Q: What does PBEsol give for Si: silicon with 1 F, 1 Sb and 1 Si added, structure 114e1d?
A: The net change in energy since the start is -0.14 eV.